{"formula": "two-atom system of uncharged In and Ba in free space", "case": "lowest-energy electronic solution found, head-on encounter, energy as E_CM", "xc": "scalar-relativistic r²SCAN", "remark": "not checked against measurements", "internuclear separation at closest approach for E = 1000 eV [angstrom]": 0.738, "internuclear separation at closest approach for E = 3000 eV [angstrom]": 0.532}
{"formula": "an isolated pair of neutral N and Hg atoms", "case": "lowest electronic state found, head-on collision, by centre-of-mass energy", "xc": "scalar-relativistic MP2", "remark": "not checked against measurements", "internuclear separation at closest approach for E = 1 eV [angstrom]": 1.999, "internuclear separation at closest approach for E = 3 eV [angstrom]": 1.647, "internuclear separation at closest approach for E = 10 eV [angstrom]": 1.376, "internuclear separation at closest approach for E = 30 eV [angstrom]": 1.152, "internuclear separation at closest approach for E = 100 eV [angstrom]": 0.901, "internuclear separation at closest approach for E = 300 eV [angstrom]": 0.687}
{"formula": "an isolated pair of neutral As and Xe atoms", "case": "lowest electronic state found, head-on collision, by centre-of-mass energy", "xc": "scalar-relativistic r²SCAN", "remark": "not checked against measurements", "internuclear separation at closest approach for E = 1 eV [angstrom]": 2.732, "internuclear separation at closest approach for E = 3 eV [angstrom]": 2.185, "internuclear separation at closest approach for E = 10 eV [angstrom]": 1.825, "internuclear separation at closest approach for E = 30 eV [angstrom]": 1.525, "internuclear separation at closest approach for E = 100 eV [angstrom]": 1.196, "internuclear separation at closest approach for E = 300 eV [angstrom]": 0.922}
{"formula": "two-atom system of uncharged Mo and Xe in free space", "case": "lowest-energy electronic solution found, head-on encounter, energy as E_CM", "xc": "scalar-relativistic LDA", "remark": "not checked against measurements", "internuclear separation at closest approach for E = 1000 eV [angstrom]": 0.711, "internuclear separation at closest approach for E = 3000 eV [angstrom]": 0.510}
{"formula": "two-atom system of uncharged Kr and Cd in free space", "case": "lowest-energy electronic solution found, head-on encounter, energy as E_CM", "xc": "scalar-relativistic LDA", "remark": "not checked against measurements", "internuclear separation at closest approach for E = 1000 eV [angstrom]": 0.669, "internuclear separation at closest approach for E = 3000 eV [angstrom]": 0.4728}
{"formula": "two-atom system of uncharged H and As in free space", "case": "lowest-energy electronic solution found, head-on encounter, energy as E_CM", "xc": "scalar-relativistic CCSD(T)", "remark": "not checked against measurements", "internuclear separation at closest approach for E = 1 eV [angstrom]": 1.074, "internuclear separation at closest approach for E = 3 eV [angstrom]": 1.006, "internuclear separation at closest approach for E = 10 eV [angstrom]": 0.865, "internuclear separation at closest approach for E = 30 eV [angstrom]": 0.680, "internuclear separation at closest approach for E = 100 eV [angstrom]": 0.4541, "internuclear separation at closest approach for E = 300 eV [angstrom]": 0.2917}
{"formula": "two-atom system of uncharged Xe and Bi in free space", "case": "lowest-energy electronic solution found, head-on encounter, energy as E_CM", "xc": "scalar-relativistic LDA", "remark": "not checked against measurements; lacks spin-orbit coupling, which matters here", "internuclear separation at closest approach for E = 1 eV [angstrom]": 2.682, "internuclear separation at closest approach for E = 3 eV [angstrom]": 2.328, "internuclear separation at closest approach for E = 10 eV [angstrom]": 2.000, "internuclear separation at closest approach for E = 30 eV [angstrom]": 1.689, "internuclear separation at closest approach for E = 100 eV [angstrom]": 1.348}
{"formula": "two-atom system of uncharged Sc and As in free space", "case": "lowest-energy electronic solution found, head-on encounter, energy as E_CM", "xc": "scalar-relativistic MP2", "remark": "not checked against measurements", "internuclear separation at closest approach for E = 1 eV [angstrom]": 1.804, "internuclear separation at closest approach for E = 3 eV [angstrom]": 1.721, "internuclear separation at closest approach for E = 10 eV [angstrom]": 1.545, "internuclear separation at closest approach for E = 100 eV [angstrom]": 1.024, "internuclear separation at closest approach for E = 300 eV [angstrom]": 0.769, "internuclear separation at closest approach for E = 1000 eV [angstrom]": 0.533}
{"formula": "an isolated pair of neutral B and Cs atoms", "case": "lowest electronic state found, head-on collision, by centre-of-mass energy", "xc": "scalar-relativistic r²SCAN", "remark": "not checked against measurements", "internuclear separation at closest approach for E = 1 eV [angstrom]": 1.912, "internuclear separation at closest approach for E = 3 eV [angstrom]": 1.738, "internuclear separation at closest approach for E = 10 eV [angstrom]": 1.468, "internuclear separation at closest approach for E = 30 eV [angstrom]": 1.201, "internuclear separation at closest approach for E = 100 eV [angstrom]": 0.897, "internuclear separation at closest approach for E = 300 eV [angstrom]": 0.638}
{"formula": "two-atom system of uncharged Cl and Ca in free space", "case": "lowest-energy electronic solution found, head-on encounter, energy as E_CM", "xc": "scalar-relativistic LDA", "remark": "not checked against measurements", "internuclear separation at closest approach for E = 1000 eV [angstrom]": 0.457, "internuclear separation at closest approach for E = 3000 eV [angstrom]": 0.2967}
{"formula": "two-atom system of uncharged Ne and Ga in free space", "case": "lowest-energy electronic solution found, head-on encounter, energy as E_CM", "xc": "scalar-relativistic LDA", "remark": "not checked against measurements", "internuclear separation at closest approach for E = 1000 eV [angstrom]": 0.4231, "internuclear separation at closest approach for E = 3000 eV [angstrom]": 0.2778}
{"formula": "two-atom system of uncharged Mn and Ta in free space", "case": "lowest-energy electronic solution found, head-on encounter, energy as E_CM", "xc": "scalar-relativistic r²SCAN", "remark": "not checked against measurements; lacks spin-orbit coupling, which matters here", "internuclear separation at closest approach for E = 1 eV [angstrom]": 1.573, "internuclear separation at closest approach for E = 3 eV [angstrom]": 1.511, "internuclear separation at closest approach for E = 10 eV [angstrom]": 1.391, "internuclear separation at closest approach for E = 30 eV [angstrom]": 1.236, "internuclear separation at closest approach for E = 100 eV [angstrom]": 1.030}
{"formula": "two-atom system of uncharged Sb and W in free space", "case": "lowest-energy electronic solution found, head-on encounter, energy as E_CM", "xc": "scalar-relativistic MP2", "remark": "not checked against measurements; lacks spin-orbit coupling, which matters here", "internuclear separation at closest approach for E = 1 eV [angstrom]": 1.994, "internuclear separation at closest approach for E = 3 eV [angstrom]": 1.911, "internuclear separation at closest approach for E = 10 eV [angstrom]": 1.749, "internuclear separation at closest approach for E = 30 eV [angstrom]": 1.534, "internuclear separation at closest approach for E = 100 eV [angstrom]": 1.250}
{"formula": "an isolated pair of neutral C and Ru atoms", "case": "lowest electronic state found, head-on collision, by centre-of-mass energy", "xc": "scalar-relativistic ωB97M-V", "remark": "not checked against measurements", "internuclear separation at closest approach for E = 1000 eV [angstrom]": 0.4029, "internuclear separation at closest approach for E = 3000 eV [angstrom]": 0.2599}
{"formula": "an isolated pair of neutral Cr and Ta atoms", "case": "lowest electronic state found, head-on collision, by centre-of-mass energy", "xc": "scalar-relativistic MP2", "remark": "not checked against measurements", "internuclear separation at closest approach for E = 300 eV [angstrom]": 0.829, "internuclear separation at closest approach for E = 1000 eV [angstrom]": 0.625, "internuclear separation at closest approach for E = 3000 eV [angstrom]": 0.4517}
{"formula": "an isolated pair of neutral Mn and Hf atoms", "case": "lowest electronic state found, head-on collision, by centre-of-mass energy", "xc": "scalar-relativistic LDA", "remark": "not checked against measurements", "internuclear separation at closest approach for E = 300 eV [angstrom]": 0.829, "internuclear separation at closest approach for E = 1000 eV [angstrom]": 0.626, "internuclear separation at closest approach for E = 3000 eV [angstrom]": 0.4536}